Simulation summary

Task: estimate the PBE+D4 result for ordered CdS0.5Se0.5 (P3m1) (under biaxial strain of +2.25% in the (0001) plane, other dimensions fixed).
Answer: strain-induced change in total energy 9.831 meV/atom and average in-plane normal stress (+ tensile, − compressive) 2.479 GPa

Q: What does DFT (PBE) give for InAlAsP (Pmm2) (-2% uniaxial strain along [100])?
A: The computed direct gap Eg,dir is 0.802 eV.

Q: What does DFT (PBE) give for pseudobrookite Ti2MgO5 (+0.5% (001) biaxial strain)?
A: The largest O–ligand distance in the first coordination shell is 2.074 Å and the strain perpendicular to the (001) plane is -0.382 %.

Q: What does DFT (PBEsol) give for InGaScAlO6 (R3) (-1% uniaxial strain along [0001])?
A: The mean transverse strain ε_trans is 0.246 %.